* C6H17PN2O5 (#2): PBEsol+D3(BJ) (remark: doubtful: it includes the strain energy of another functional's geometry) formation energy from the elements -0.65 eV/atom
* Y2Sb (P4/nmm): vdW-DF-cx volume 27.5 Å^3/atom
* Mn2In3 (#83), cell parameters taken from Ti2In3: DFT (r2SCAN) average nearest-neighbor distance ⟨dNN⟩ 2.959 Å, avg. NN distance at the Mn site (12 neighbors) 3.027 Å
* Ba2TaNbO7 (#38): DFT (r2SCAN) volume 14.8 Å^3/atom